DFT results

| Crystal | Space group | Case | Theory | Result |
|---|---|---|---|---|
| Fe7Al12 | P-1 | (100)-oriented surface | DFT (r2SCAN) | adsorption energy of O by r2SCAN -1.389 eV |
| MnPdTe4 | C2/m | (100)-oriented surface, slab: large | DFT (r2SCAN) | adsorption energy of O by r2SCAN 1.16 eV; adsorption energy of OOH by r2SCAN 4.45 eV; adsorption energy of O less that of OOH by r2SCAN -3.29 eV |